| Formula | Symmetry | Method | Volume [Å³ per atom] |
|---|---|---|---|
| BeCd2HgSe4 | Pmm2 | PET-OMAD-S+D3(BJ) (machine-learned potential) | 24.1 |
| chalcopyrite BeSnAs2 | I-42d, tetragonal | vdW-DF2 | 24.5 |